DFT results

[DFT-HSE06] Ti3Ga2N in P4132, (001) surface, 5.1 Å film: DOS near E_F (about ±0.2 eV) = 0.455 states/eV per atom
[DFT-PBEsol] calcium scandate (CaSc₂O₄) in #63, calcium-site cadmium, 1 out of 6: substitutional energy = 4.35 eV